Calculated properties

We ran transition-state theory on rev-vdW-DF2//r2SCAN+rVV10 (no better than guessing on published processes) on the initial uptake of tricarbonyl(trimethylenemethane)ruthenium after the inhibitor acetic acid (100 Pa; a layer with a one-molecule gap in each cell wherever it stays) on clean ruthenium (0001) versus OH-terminated amorphous TiO2 (4.1 OH/nm²) (gas-phase precursor at a pressure of 10 Pa) (remark: this method missed its lab check on sticking probabilities; first steps on ideal surfaces, not a film's selectivity; one patch of a glass that a learned potential made; this approach missed its lab check on selectivity; uptake on Ru(0001) is rough) and found that its log10 of the relative uptake rate on Ru(0001) versus TiO2 at 150 °C is -16.4.